Relaxed structures from a DFT study of interstitial Zn at the 90° Shockley partial in Si (Fd-3m)

They can include metastable forms and reference structures, such as a clean host or a free molecule. Learned potentials proposed many of the starting structures, and made any amorphous part.

The defect in the dipole's cell (Si576Zn, charge +1, net moment 1 μB), relaxed in r2SCAN:
577
Lattice="18.8433 -18.9121 -0.0004 21.0148 18.9121 -0.0003 0 0 15.3992" pbc="T T T"
Si 16.453 -12.996 0.03
Si 23.091 -12.98 0.039
Si 18.669 -12.205 0.029
Si 25.264 -12.137 0.038
Si 11.927 -9.854 0.021
Si 7.475 -6.651 0.041
Si 9.707 -5.789 0.038
Si 30.668 3.444 0.022
Si 30.695 5.84 0.018
Si 32.937 6.658 0.025
Si 26.25 9.064 -0.001
Si 28.488 9.865 0.025
Si 15.19 12.147 0.035
Si 21.766 12.201 0.02
Si 17.38 12.934 0
Si 23.978 12.997 0.034
Si 17.317 15.268 0.005
Si 21.014 -16.148 0.079
Si 16.553 -15.354 0.067
Si 9.698 -3.373 0.059
Si 31.946 -2.858 0.135
Si 5.08 -2.747 0.09
Si 38.094 -0.41 0.081
Si 35.353 2.742 0.066
Si 8.643 2.9 0.123
Si 4.346 3.577 0.088
Si 23.887 15.356 0.066
Si 19.469 16.135 0.051
Si 4.753 -0.391 0.236
Si 2.502 0.407 0.152
Si 9.09 0.621 0.522
Si 32.489 -0.616 0.651
Si 11.356 0.628 1.422
Si 34.729 -0.631 1.706
Si 15.736 -0.4 1.696
Si 24.652 0.407 1.734
Si 19.892 -3.552 1.839
Si 13.148 -3.478 1.821
Si 15.447 -2.746 1.823
Si 22.129 -2.741 1.838
Si 22.394 -0.39 1.775
Si 28.914 -0.428 1.765
Si 17.997 0.39 1.766
Si 18.275 2.738 1.825
Si 24.947 2.753 1.845
Si 11.77 2.911 1.784
Si 20.509 3.544 1.841
Si 13.984 3.595 1.808
Si 14.048 5.935 1.849
Si 15.271 -12.266 1.945
Si 15.269 -9.878 1.918
Si 21.953 -9.838 1.918
Si 28.518 -9.794 1.875
Si 17.506 -9.081 1.912
Si 10.81 -9.03 1.947
Si 24.151 -9.022 1.915
Si 30.734 -6.78 1.878
Si 17.548 -6.712 1.876
Si 24.179 -6.675 1.883
Si 13.084 -5.859 1.873
Si 19.783 -5.914 1.874
Si 26.389 -5.887 1.871
Si 26.472 -3.54 1.854
Si 28.689 -2.782 1.875
Si 27.24 3.501 1.855
Si 20.624 5.902 1.874
Si 27.319 5.878 1.893
Si 16.256 6.694 1.873
Si 22.855 6.699 1.885
Si 9.682 6.802 1.864
Si 16.285 9.037 1.913
Si 22.897 9.061 1.916
Si 11.898 9.814 1.874
Si 18.483 9.835 1.915
Si 25.127 9.85 1.928
Si 18.46 12.186 1.946
Si 17.7 -16.151 1.989
Si 19.896 -15.349 1.996
Si 19.788 -12.994 1.957
Si 21.986 -12.193 1.957
Si 10.827 -6.624 1.951
Si 32.931 -6.045 1.983
Si 6.322 -5.884 1.972
Si 6.253 -3.513 2.005
Si 35.094 -2.93 1.955
Si 8.472 -2.649 2.019
Si 39.061 0.407 2.039
Si 31.701 2.664 2.016
Si 5.438 2.77 2.024
Si 34.053 3.392 1.967
Si 7.565 3.664 2.036
Si 34.042 5.809 1.951
Si 7.505 5.996 1.968
Si 29.577 6.642 1.954
Si 29.601 9.042 1.952
Si 25.111 12.219 1.956
Si 20.655 12.985 1.952
Si 20.563 15.337 1.98
Si 22.752 16.146 1.998
Si 32.914 -3.729 2.054
Si 1.445 -0.406 2.074
Si 5.811 0.423 2.19
Si 31.09 0.364 2.247
Si 8.09 -0.311 2.381
Si 12.372 -0.306 3.417
Si 14.664 0.402 3.596
Si 27.788 0.385 3.642
Si 12.027 -2.649 3.737
Zn 33.293 -0.783 3.676
Si 19.07 -0.407 3.697
Si 25.578 -0.393 3.712
Si 21.322 0.404 3.711
Si 14.99 2.747 3.725
Si 10.77 3.761 3.734
Si 18.625 -9.861 3.839
Si 25.226 -9.819 3.844
Si 14.16 -9.063 3.838
Si 20.842 -9.062 3.836
Si 27.423 -9.041 3.803
Si 14.194 -6.679 3.801
Si 20.873 -6.703 3.803
Si 27.426 -6.719 3.796
Si 29.648 -6.039 3.797
Si 16.448 -5.912 3.795
Si 23.087 -5.897 3.802
Si 29.646 -3.727 3.788
Si 16.548 -3.547 3.753
Si 23.182 -3.543 3.771
Si 18.809 -2.759 3.76
Si 25.399 -2.748 3.767
Si 28.296 2.705 3.822
Si 21.592 2.755 3.765
Si 17.212 3.532 3.754
Si 23.848 3.55 3.775
Si 17.32 5.888 3.794
Si 23.959 5.912 3.808
Si 10.775 6.067 3.777
Si 12.993 6.743 3.778
Si 19.535 6.688 3.803
Si 26.21 6.686 3.823
Si 19.575 9.045 3.837
Si 12.999 9.065 3.801
Si 15.204 9.814 3.849
Si 21.787 9.844 3.846
Si 21.007 -16.154 3.929
Si 16.516 -15.387 3.894
Si 16.429 -13.021 3.871
Si 23.082 -12.99 3.888
Si 18.65 -12.224 3.872
Si 25.254 -12.154 3.886
Si 11.922 -9.865 3.866
Si 7.477 -6.653 3.892
Si 9.708 -5.79 3.888
Si 9.701 -3.374 3.908
Si 5.078 -2.748 3.942
Si 37.928 -0.433 3.914
Si 35.62 0.359 3.862
Si 35.296 2.721 3.881
Si 4.34 3.569 3.938
Si 30.675 5.832 3.913
Si 32.925 6.641 3.879
Si 26.25 9.064 3.85
Si 28.489 9.862 3.879
Si 15.183 12.143 3.906
Si 21.764 12.203 3.877
Si 17.359 12.965 3.883
Si 23.977 12.995 3.886
Si 17.289 15.312 3.934
Si 23.884 15.354 3.92
Si 19.452 16.135 3.911
Si 31.795 -2.873 3.991
Si 2.493 0.403 4.01
Si 8.645 2.899 3.973
Si 30.626 3.434 3.957
Si 4.749 -0.393 4.092
Si 9.095 0.621 4.37
Si 31.006 -0.607 4.472
Si 11.361 0.629 5.27
Si 28.815 -0.618 5.46
Si 15.739 -0.4 5.547
Si 17.999 0.387 5.619
Si 11.771 2.912 5.634
Si 28.518 -9.793 5.726
Si 30.734 -6.784 5.732
Si 17.553 -6.703 5.725
Si 24.146 -6.709 5.732
Si 13.086 -5.861 5.722
Si 19.785 -5.911 5.725
Si 26.351 -5.945 5.719
Si 19.889 -3.552 5.693
Si 26.391 -3.615 5.698
Si 13.15 -3.479 5.67
Si 28.599 -2.929 5.698
Si 15.449 -2.747 5.673
Si 22.122 -2.743 5.696
Si 22.345 -0.39 5.661
Si 24.573 0.422 5.652
Si 18.275 2.736 5.676
Si 24.921 2.764 5.715
Si 20.509 3.543 5.694
Si 27.208 3.526 5.744
Si 13.984 3.596 5.657
Si 14.047 5.935 5.699
Si 20.625 5.9 5.725
Si 16.256 6.691 5.725
Si 22.855 6.698 5.738
Si 9.683 6.803 5.714
Si 11.901 9.812 5.727
Si 17.67 -16.156 5.828
Si 19.874 -15.36 5.838
Si 13.076 -13.036 5.802
Si 19.772 -13.005 5.803
Si 15.304 -12.227 5.794
Si 21.972 -12.208 5.804
Si 15.286 -9.853 5.766
Si 21.935 -9.855 5.767
Si 17.518 -9.067 5.76
Si 10.811 -9.034 5.796
Si 24.131 -9.049 5.764
Si 10.829 -6.627 5.799
Si 32.913 -5.984 5.821
Si 6.324 -5.886 5.822
Si 34.995 -2.783 5.844
Si 34.151 3.498 5.825
Si 27.308 5.894 5.761
Si 7.506 5.996 5.817
Si 29.568 6.651 5.829
Si 16.284 9.033 5.767
Si 29.599 9.048 5.812
Si 22.898 9.059 5.767
Si 18.482 9.835 5.767
Si 25.128 9.85 5.779
Si 18.455 12.186 5.803
Si 25.113 12.219 5.806
Si 20.647 12.994 5.803
Si 20.554 15.35 5.842
Si 22.746 16.149 5.847
Si 32.859 -3.65 5.911
Si 6.256 -3.514 5.853
Si 8.475 -2.649 5.868
Si 1.387 -0.408 5.902
Si 34.587 -0.432 5.917
Si 38.969 0.395 5.867
Si 31.914 2.667 5.866
Si 5.44 2.77 5.872
Si 7.567 3.665 5.884
Si 5.82 0.424 6.035
Si 8.096 -0.311 6.228
Si 32.255 0.324 6.225
Si 12.374 -0.306 7.267
Si 27.939 0.341 7.433
Si 14.666 0.403 7.447
Si 25.674 -0.399 7.531
Si 27.42 -6.731 7.647
Si 29.639 -6.051 7.649
Si 16.45 -5.91 7.646
Si 29.64 -3.747 7.636
Si 16.547 -3.547 7.606
Si 23.186 -3.539 7.626
Si 18.807 -2.759 7.616
Si 25.405 -2.748 7.62
Si 12.029 -2.649 7.586
Si 19.055 -0.407 7.564
Si 21.297 0.406 7.59
Si 14.988 2.748 7.576
Si 28.359 2.677 7.635
Si 21.584 2.755 7.625
Si 17.211 3.529 7.604
Si 23.837 3.557 7.643
Si 10.77 3.762 7.584
Si 17.319 5.884 7.643
Si 10.776 6.068 7.628
Si 12.994 6.743 7.63
Si 16.448 -12.997 7.725
Si 23.078 -12.994 7.735
Si 18.664 -12.209 7.724
Si 25.251 -12.158 7.735
Si 11.926 -9.859 7.718
Si 18.632 -9.849 7.691
Si 25.221 -9.825 7.694
Si 14.165 -9.058 7.688
Si 20.847 -9.056 7.688
Si 27.419 -9.05 7.655
Si 14.196 -6.676 7.652
Si 20.877 -6.698 7.656
Si 7.478 -6.65 7.745
Si 23.091 -5.895 7.655
Si 9.71 -5.791 7.737
Si 30.704 5.794 7.748
Si 23.955 5.917 7.666
Si 19.534 6.687 7.653
Si 26.204 6.696 7.686
Si 32.939 6.652 7.73
Si 19.575 9.043 7.685
Si 12.999 9.064 7.654
Si 26.249 9.071 7.706
Si 15.197 9.833 7.689
Si 21.787 9.845 7.693
Si 28.489 9.867 7.735
Si 15.17 12.169 7.738
Si 21.765 12.204 7.721
Si 17.347 12.991 7.721
Si 23.977 12.999 7.732
Si 21.001 -16.154 7.77
Si 16.546 -15.356 7.754
Si 9.703 -3.374 7.757
Si 31.766 -2.875 7.844
Si 5.08 -2.745 7.786
Si 37.934 -0.404 7.814
Si 2.483 0.402 7.828
Si 35.669 0.406 7.837
Si 35.342 2.761 7.761
Si 8.645 2.901 7.822
Si 30.704 3.373 7.779
Si 4.335 3.567 7.783
Si 17.258 15.345 7.767
Si 23.888 15.358 7.764
Si 19.432 16.154 7.765
Si 4.743 -0.391 7.921
Si 9.098 0.623 8.218
Si 31.291 -0.602 8.267
Si 11.361 0.63 9.12
Si 29.041 -0.608 9.225
Si 15.733 -0.401 9.403
Si 26.427 -3.588 9.547
Si 13.149 -3.478 9.521
Si 19.896 -3.547 9.546
Si 28.64 -2.896 9.539
Si 15.447 -2.747 9.525
Si 22.39 -0.39 9.503
Si 17.991 0.388 9.481
Si 24.644 0.409 9.48
Si 18.27 2.736 9.53
Si 11.77 2.914 9.484
Si 20.502 3.543 9.549
Si 13.983 3.6 9.509
Si 15.316 -12.214 9.648
Si 15.293 -9.843 9.618
Si 21.946 -9.845 9.618
Si 28.519 -9.793 9.577
Si 17.525 -9.06 9.612
Si 10.814 -9.03 9.647
Si 24.141 -9.038 9.615
Si 30.739 -6.781 9.583
Si 17.558 -6.697 9.577
Si 24.163 -6.695 9.584
Si 13.086 -5.86 9.573
Si 19.791 -5.906 9.578
Si 26.368 -5.925 9.57
Si 22.131 -2.74 9.55
Si 24.954 2.754 9.554
Si 27.253 3.499 9.567
Si 14.045 5.94 9.553
Si 20.622 5.899 9.575
Si 27.325 5.876 9.599
Si 16.254 6.697 9.569
Si 22.85 6.702 9.59
Si 9.683 6.803 9.565
Si 16.283 9.04 9.605
Si 22.897 9.063 9.616
Si 11.902 9.815 9.579
Si 18.481 9.841 9.607
Si 25.125 9.857 9.63
Si 18.456 12.194 9.635
Si 20.652 12.994 9.646
Si 17.699 -16.143 9.682
Si 19.894 -15.348 9.69
Si 13.087 -13.018 9.659
Si 19.786 -12.993 9.654
Si 21.984 -12.198 9.655
Si 10.829 -6.625 9.65
Si 32.92 -5.98 9.67
Si 6.322 -5.878 9.669
Si 32.865 -3.647 9.745
Si 6.256 -3.508 9.701
Si 35.001 -2.771 9.696
Si 8.476 -2.648 9.715
Si 1.44 -0.401 9.747
Si 39.056 0.413 9.707
Si 31.955 2.651 9.732
Si 5.435 2.77 9.72
Si 34.173 3.523 9.685
Si 7.563 3.665 9.733
Si 7.504 5.996 9.667
Si 29.589 6.628 9.664
Si 29.608 9.035 9.655
Si 25.112 12.225 9.654
Si 20.561 15.349 9.675
Si 22.753 16.15 9.691
Si 34.621 -0.425 9.794
Si 5.814 0.424 9.873
Si 8.092 -0.309 10.071
Si 32.349 0.316 10.116
Si 12.367 -0.306 11.118
Si 28.065 0.327 11.229
Si 14.656 0.403 11.298
Si 12.026 -2.649 11.437
Si 19.076 -0.406 11.411
Si 25.766 -0.393 11.361
Si 21.331 0.403 11.433
Si 14.985 2.747 11.425
Si 10.768 3.764 11.435
Si 18.642 -9.84 11.542
Si 25.228 -9.817 11.545
Si 14.169 -9.052 11.54
Si 20.857 -9.047 11.54
Si 27.425 -9.039 11.506
Si 14.198 -6.671 11.504
Si 20.889 -6.689 11.507
Si 27.434 -6.718 11.498
Si 29.653 -6.034 11.501
Si 16.452 -5.906 11.497
Si 23.105 -5.884 11.506
Si 29.666 -3.727 11.484
Si 16.55 -3.544 11.457
Si 23.21 -3.528 11.477
Si 18.812 -2.756 11.466
Si 25.435 -2.735 11.468
Si 28.393 2.673 11.477
Si 21.593 2.755 11.468
Si 17.207 3.534 11.454
Si 23.85 3.55 11.477
Si 17.316 5.89 11.49
Si 23.959 5.913 11.508
Si 10.775 6.07 11.48
Si 19.532 6.687 11.499
Si 26.209 6.69 11.519
Si 12.992 6.752 11.484
Si 19.577 9.041 11.524
Si 12.997 9.076 11.511
Si 26.25 9.067 11.548
Si 15.203 9.824 11.535
Si 21.787 9.846 11.542
Si 21.009 -16.149 11.625
Si 16.568 -15.342 11.606
Si 16.463 -12.984 11.576
Si 23.084 -12.987 11.588
Si 18.677 -12.199 11.575
Si 25.256 -12.151 11.587
Si 11.93 -9.85 11.571
Si 7.476 -6.648 11.588
Si 9.708 -5.789 11.586
Si 9.7 -3.373 11.607
Si 5.083 -2.745 11.636
Si 38.03 -0.399 11.634
Si 35.807 0.421 11.604
Si 35.375 2.764 11.604
Si 30.733 3.378 11.628
Si 4.341 3.572 11.636
Si 30.717 5.799 11.599
Si 32.948 6.664 11.583
Si 28.489 9.869 11.572
Si 15.188 12.155 11.575
Si 21.767 12.204 11.567
Si 17.364 12.979 11.563
Si 23.978 12.999 11.581
Si 17.287 15.329 11.59
Si 23.891 15.358 11.611
Si 19.456 16.15 11.601
Si 31.806 -2.886 11.701
Si 2.514 0.409 11.68
Si 8.642 2.902 11.672
Si 4.761 -0.388 11.775
Si 9.088 0.623 12.068
Si 31.402 -0.612 12.176
Si 11.353 0.629 12.97
Si 29.13 -0.581 13.081
Si 15.733 -0.4 13.247
Si 22.43 -0.388 13.348
Si 17.991 0.391 13.319
Si 24.705 0.405 13.315
Si 11.767 2.91 13.333
Si 28.524 -9.781 13.43
Si 17.562 -6.693 13.427
Si 24.178 -6.683 13.436
Si 30.746 -6.746 13.446
Si 13.085 -5.859 13.424
Si 19.796 -5.901 13.427
Si 26.386 -5.906 13.421
Si 26.461 -3.568 13.399
Si 13.147 -3.478 13.371
Si 19.905 -3.543 13.394
Si 28.678 -2.856 13.388
Si 15.445 -2.746 13.373
Si 22.144 -2.735 13.397
Si 18.273 2.739 13.376
Si 24.957 2.755 13.393
Si 20.508 3.546 13.392
Si 27.245 3.504 13.39
Si 13.981 3.596 13.358
Si 14.046 5.935 13.399
Si 20.623 5.904 13.423
Si 27.322 5.88 13.437
Si 16.253 6.695 13.42
Si 22.854 6.7 13.435
Si 9.686 6.812 13.417
Si 11.902 9.84 13.438
Si 17.7 -16.143 13.539
Si 19.896 -15.345 13.546
Si 13.102 -13.007 13.508
Si 19.789 -12.99 13.508
Si 15.327 -12.205 13.498
Si 21.987 -12.193 13.508
Si 15.298 -9.837 13.469
Si 21.952 -9.839 13.47
Si 17.529 -9.055 13.463
Si 10.812 -9.027 13.497
Si 24.149 -9.027 13.466
Si 10.828 -6.623 13.501
Si 32.949 -6.004 13.511
Si 6.322 -5.883 13.519
Si 35.055 -2.785 13.516
Si 34.823 -0.415 13.528
Si 34.2 3.535 13.529
Si 7.508 6.002 13.519
Si 29.576 6.655 13.491
Si 16.284 9.036 13.455
Si 22.898 9.061 13.464
Si 29.601 9.052 13.495
Si 18.487 9.823 13.452
Si 25.127 9.852 13.477
Si 18.47 12.168 13.471
Si 25.112 12.221 13.504
Si 20.658 12.988 13.495
Si 20.571 15.343 13.519
Si 22.76 16.149 13.54
Si 32.929 -3.682 13.577
Si 6.253 -3.511 13.552
Si 8.473 -2.648 13.567
Si 1.47 -0.399 13.597
Si 39.1 0.417 13.551
Si 31.99 2.674 13.588
Si 5.44 2.773 13.572
Si 7.567 3.669 13.585
Si 5.813 0.426 13.734
Si 8.09 -0.31 13.927
Si 32.626 0.374 13.89
Si 12.367 -0.306 14.966
Si 28.137 0.349 15.1
Si 14.659 0.403 15.146
Si 19.07 -0.405 15.247
Si 25.809 -0.392 15.219
Si 16.45 -5.909 15.346
Si 16.548 -3.546 15.304
Si 23.216 -3.525 15.324
Si 18.808 -2.757 15.31
Si 25.446 -2.73 15.316
Si 12.025 -2.649 15.287
Si 21.322 0.405 15.257
Si 14.988 2.747 15.274
Si 28.365 2.703 15.309
Si 21.594 2.756 15.313
Si 17.21 3.534 15.303
Si 23.852 3.55 15.321
Si 10.768 3.76 15.284
Si 17.318 5.89 15.341
Si 10.776 6.066 15.327
Si 12.993 6.743 15.329
Si 18.637 -9.845 15.393
Si 25.244 -9.796 15.395
Si 14.165 -9.056 15.39
Si 20.854 -9.048 15.39
Si 27.445 -9.004 15.357
Si 14.196 -6.674 15.354
Si 20.889 -6.69 15.356
Si 27.47 -6.669 15.351
Si 23.106 -5.881 15.354
Si 29.688 -5.928 15.362
Si 29.734 -3.58 15.36
Si 35.905 0.425 15.397
Si 23.959 5.912 15.356
Si 19.533 6.69 15.352
Si 26.211 6.685 15.368
Si 19.575 9.046 15.382
Si 13 9.064 15.352
Si 15.205 9.817 15.389
Si 21.788 9.843 15.392
